Computed values

compound  symmetry  method  bulk modulus B [GPa]
Y2ZnC  P63/mmc  GGA-PBEsol  69
Zr2TiAg3Zn3In3  Cmm2, No. 35  r²SCAN  100